DFT results

According to DFT (r2SCAN), Ra3Cu2H8 in R-3m has a calculated band gap of 2.12 eV. At the hybrid DFT (HSE06) level, CsIn(CO3)2 in R-3 shows a calculated band gap of 5.29 eV. According to hybrid DFT (HSE06), KCmCl4 in P-1 has a calculated band gap of 5.94 eV. At the hybrid DFT (HSE06) level, SnGe2F6 in C2/c shows a calculated band gap of 4.60 eV. According to hybrid DFT (HSE06), Ag3TeS3 in P21/m has a calculated band gap of 0.00 eV. At the hybrid DFT (HSE06) level, Er2Au2Sn in P42/mnm (remark: 4f levels left out) shows a calculated band gap of 0.00 eV. At the hybrid DFT (HSE06) level, K2CdO2 in Pbcn shows a calculated band gap of 2.73 eV. At the r²SCAN+U+rVV10 level, Ca5Mn3Cl16 in Cm shows a calculated band gap of 4.38 eV. According to hybrid DFT (HSE06), C23H28NO3P in P1 has a calculated band gap of 4.38 eV. At the hybrid DFT (HSE06) level, CaBi(BO3)2 in R-3 shows a calculated band gap of 0.90 eV. According to r²SCAN+rVV10, C7H5BrN2S in P-1 has a calculated band gap of 3.75 eV. At the hybrid DFT (HSE06) level, LiSc2Br6 in C2/c shows a calculated band gap of 1.45 eV. According to GW (G0W0 from r²SCAN), SVPO in C2/m has a calculated band gap of 3.68 eV. At the hybrid DFT (HSE06) level, KCdZnBr5 in C2/c shows a calculated band gap of 3.87 eV. According to hybrid DFT (HSE06), InAl4Te7 in Pmn21 has a calculated band gap of 0.53 eV. According to DFT (r2SCAN), LiPtBi2 in P-3m1 has a calculated band gap of 0.00 eV. According to hybrid DFT (HSE06), C7H15N3O6 in P1 has a calculated band gap of 6.31 eV. According to hybrid DFT (HSE06), Hg2CdTe2S in Cmc21 has a calculated band gap of 0.66 eV. According to hybrid DFT (HSE06), Ca3LaV4O12 in Pm has a calculated band gap of 0.00 eV. At the DFT (r2SCAN) level, LaZnC in C2/m shows a calculated band gap of 0.00 eV. At the hybrid DFT (HSE06) level, LiVHP2O7 in P-1 shows a calculated band gap of 3.99 eV. According to hybrid DFT (HSE06), Ba4SnP4 in P42/nmc has a calculated band gap of 1.06 eV. At the hybrid DFT (HSE06) level, Hf2Ru6C in Fm-3m shows a calculated band gap of 0.00 eV. According to hybrid DFT (HSE06), Ba7Ga4As9 in Pmmn has a calculated band gap of 0.00 eV.